Compound  Space group  System  Method  Remark  Highest optical phonon frequency at Γ [1/cm]
Mo5Ta  Cmmm  at a pressure of 10 GPa  EAM (force field)  without LO-TO splitting  289